Calculated properties

At the ωB97X-D3(BJ) level, the post-reactive complex in the gas-phase abstraction reaction of GaF3 with GeH3 to give GaF2 and GeH3F (2S+1 = 2) shows a Ga-F distance (bond that the reaction breaks) of 2.09 Å, a Ga-F Mayer bond order (bond that the reaction breaks) of 0.29, a Ge-F distance (bond that the reaction forms) of 1.82 Å and a Ge-F Mayer bond order (bond that the reaction forms) of 0.68. According to ωB97X-D3(BJ), the gas-phase F/N(CH3)2 exchange between GaF3 and Al(N(CH3)2)3 yielding Ga(N(CH3)2)F2 and Al(N(CH3)2)2F has a Ga-F distance (reacting bond in the first reactant) of 1.73 Å, a Ga-F Mayer bond order (reacting bond in the first reactant) of 1.06, a Hirshfeld charge on the Ga in the first reactant of 0.83 e, a Al-N distance (reacting bond in the second reactant) of 1.78 Å, a Al-N Mayer bond order (reacting bond in the second reactant) of 1.11 and a Hirshfeld charge on the Al in the second reactant of 0.58 e. According to ωB97X-D3(BJ), the gas-phase ligand-exchange reaction Ga(CH3)3 + SiF4 → Ga(CH3)2F + SiF3CH3 has a Ga-F distance (new bond in the first product) of 1.78 Å, a Ga-F Mayer bond order (new bond in the first product) of 0.93, a Hirshfeld charge on the Ga in the first product of 0.59 e, a Si-C distance (new bond in the second product) of 1.83 Å, a Si-C Mayer bond order (new bond in the second product) of 1.18 and a Hirshfeld charge on the Si in the second product of 0.59 e.